| Compound | System | Theory | Result |
|---|---|---|---|
| bond-breaking step HCOOH* → HCOO* + H* on chlorine-precovered rhodium (211), 5.6 Cl nm⁻² | A = 1.07 nm² | rev-vdW-DF2 | O-H distance in the transition state (breaking bond) 1.62 Å; magnitude of the transition state's imaginary frequency (rigid slab) 266 cm-1; net Bader charge on the adsorbate in the transition state -0.38 e; zero-point correction to the forward barrier -0.21 eV |
| acac* + CH3CH2OH* → Hacac* + CH3CH2O* on Cu(111) | Hacac: acetylacetone (enol), acac: acetylacetonate | rev-vdW-DF2 | O-H distance in the transition state (breaking bond) 1.38 Å; O-H distance in the transition state (forming bond) 1.10 Å; magnitude of the transition state's imaginary frequency (rigid slab) 175 cm-1; net Bader charge on the adsorbate in the transition state -0.65 e; zero-point correction to the forward barrier -0.07 eV |